Calculated properties

Compound; Space group; System; Method; Remark; Result
(101) surface of α-cristobalite SiO2 with 4.9 Q³ silanols/nm²; -; "band of the Si-O stretch of OH bonded to Si (mixed with the bend of OH bonded to Si; motion of the slab's own bonds; the lower in wavenumber of 2 such; 2 modes per cell) at the reacting site after the step Ru(chd)(CO)3 → Ru(chd)(CO)2* + CO (chd = 1,3-cyclohexadiene), slab model with a cell area of 1.6 nm²"; rev-vdW-DF2; "such values missed their lab check in r2SCAN+rVV10; the product may have lower forms"; harmonic wavenumber (intensity-weighted mean) 898 cm-1
CaF2; Fm-3m; pair made of a calcium-site vacancy and hydrogen at an interstitial site, charge -1, C2v symmetry, local vibrational mode: the highest of 4, a bend or wag of H across its bonds to F and F; PBEsol at r2SCAN's lattice; -; harmonic wavenumber (72-site cell, one k-point) 1373 cm-1
hydroxylated α-Al2O3(0001), with 15.3 bridging OH per nm²; -; "band of the bend of OH bonded to two Al and Hf (mixed with the bend of OH bonded to two Al; the higher in wavenumber of 2 such; one mode per cell) at the reacting site before the step O-H* + (O)2HfCl2* → (O)3HfCl* + HCl (earlier: HfCl4 binds at O-H and loses Cl as HCl, then the grafted group loses Cl as HCl to another O-H), 1.4 nm² cell"; rev-vdW-DF2; such values missed their lab check in r2SCAN+rVV10; harmonic wavenumber 829 cm-1
β-Si3N4(0001) (NH2: 6.0 nm⁻², NH: 6.0 nm⁻²); -; band of the Si-N stretch of NH2 bonded to Hf and Si (one mode per cell) at the reacting site before the step N-Hf(NH2)(NEtMe)2* + NH3 → N-Hf(NH2)2(NEtMe)* + HNEtMe (earlier: Hf(NEtMe)4 binds at N-H and loses NEtMe as HNEtMe, then NH3 replaces the grafted group's NEtMe with NH2, releasing HNEtMe), slab model with a cell area of 1.5 nm²; DFT-PBEsol; such values missed their lab check in r2SCAN+rVV10; harmonic wavenumber 782 cm-1
otherwise hydrogen-terminated Si(110) surface; -; "band of the symmetric Ge-H stretch of GeH3 bonded to Ge (mixed with the symmetric Ge-H stretch of GeH3 bonded to Si; one mode per cell) at the reacting site after the step Ge2H6(g) → GeH3* + GeH3* (at two bonded surface atoms (bare Si and bare Ge)), slab model with a cell area of 1.3 nm²"; rev-vdW-DF2; the product may have lower forms; harmonic wavenumber 2034 cm-1
Ge; -; pair made of substitutional gallium and lithium at an interstitial site, at the measured lattice, charge 0, C3v symmetry, local vibrational mode: the highest of 2, mainly a stretch of Ga-Li; RPBE; -; harmonic wavenumber (64-site cell, one k-point) 384 cm-1
o-HfO2; Pca21; substitutional carbon impurity at the oxygen site, charge +2, at a 4-fold site of O, C1 symmetry, local vibrational mode: the 2nd highest of 2, an asymmetric O-C-Hf stretch; RPBE at r2SCAN's lattice; "its lab check passed, but had no case like this; may lie within the host's longitudinal optical band"; harmonic wavenumber 815 cm-1
zircon-type HfSiO4; -; pair made of a silicon antisite on the hafnium site and a silicon antisite on the hafnium site, charge +2, C1 symmetry, local vibrational mode: the 2nd highest of 4 found about its light atoms, in a phonon gap; DFT-r2SCAN; "its lab check passed, but had no case like this; further local modes may be missing"; "harmonic wavenumber 748 cm-1; harmonic wavenumber (³⁰Si in place of ²⁸Si at both of the defect's Si) 743 cm-1"
2H-MoS2; -; pair made of a substitutional chlorine impurity at the sulfur site and a substitutional oxygen impurity at the sulfur site, 2H polytype, at the measured lattice, charge +1, C3v symmetry, local vibrational mode: the 2nd highest of 3, 2-fold degenerate; DFT-r2SCAN; -; "harmonic wavenumber 507 cm-1; harmonic wavenumber (from the fewer displacements used to compare functionals) 509 cm-1; harmonic wavenumber (¹⁸O in place of ¹⁶O at the defect's O) 482 cm-1"
GaN; -; pair made of a substitutional boron impurity at the gallium site and lithium at an interstitial site, charge +1, Cs symmetry, local vibrational mode: the 3rd highest of 9, in a phonon gap; HSE06 at r2SCAN's lattice; its lab check passed, but had no case like this; harmonic wavenumber 522 cm-1
clean InAs(110) slab; -; band of the antisymmetric C-H stretch of CH3 bonded to Si (6 modes per cell) at the reacting site after the step SiMe3(NMe2) → SiMe3* + NMe2*, slab model with a cell area of 1.6 nm²; DFT-PBEsol; the product may have lower forms; harmonic wavenumber (intensity-weighted mean) 3022 cm-1
HfZrO4; Pc; La on Zr's site next to interstitial H, polar orthorhombic phase, Hf and Zr in alternate (001) planes, charge 0, C1 symmetry, local vibrational mode: the highest of 2, mainly a stretch of O-H; DFT-r2SCAN; -; "harmonic wavenumber 3586 cm-1; harmonic wavenumber (D in place of the defect's H) 2607 cm-1; harmonic wavenumber (¹⁸O in place of ¹⁶O at an O 0.97 Å from the defect's H) 3575 cm-1"